Simulation summary

With r2SCAN+rVV10, we obtain for trimethyl(pyrrolidino)silane adsorbed on bare Ru(0001) (molecular adsorption, coverage 0.99 nm⁻²) a closest bonding distance of adsorbate N to surface Ru of 2.41 Å, a largest Δd(Si-N) on adsorption of 0.082 Å, a largest Δd(C-N) on adsorption of 0.043 Å and a largest Δd(C-H) on adsorption of 0.017 Å.

Calculations on pyridine adsorbed on bare RuO2(110) (molecular adsorption, coverage 0.85 nm⁻²) with vdW-DF2 yield a closest bonding distance of adsorbate N to surface Ru of 2.21 Å.

With r2SCAN+rVV10, we obtain for SiMe3(NMe2) adsorbed on bare RuAl(110) (coverage 1.00 per nm², intact) a closest bonding distance of adsorbate N to surface Ru of 2.40 Å, a closest bonding distance of adsorbate H to surface Ru of 2.07 Å, a largest Δd(Si-N) on adsorption of 0.081 Å, a largest Δd(C-N) on adsorption of 0.036 Å and a largest Δd(C-H) on adsorption of 0.025 Å.